When Ti3AuAl2 (space group P4/mmm) is calculated with r2SCAN meta-GGA, the EFG Vzz (Al) is -2.52 ×10²¹ V/m², the Al-site field-gradient asymmetry parameter is 0.00, the modulus of the aluminum nuclear quadrupole coupling e²Qq/h is 8.92 MHz and the highest nuclear quadrupole resonance frequency of aluminum is 2.68 MHz.
We ran r2SCAN+rVV10 on K2In3Cl8 (space group #12) and found that its In 5s projected DOS at the Fermi level (states/eV per In atom) is 0.47, its In 5p projected DOS at the Fermi level (states/eV per In atom) is 0.009 and its Cl 3p projected DOS at the Fermi level (states/eV per Cl atom) is 0.084.
When BiSb2 (space group #12) is calculated with r2SCAN+rVV10, the real dielectric function ε1(633 nm) is 24 and the ε2 at 633 nm is 27.
When LaRhAg (space group Cmcm) is calculated with r2SCAN meta-GGA, the reflectivity (450 nm) is 48 %, the reflectivity (550 nm) is 48 %, the reflectivity (633 nm) is 54 % and the reflectivity (650 nm) is 55 %.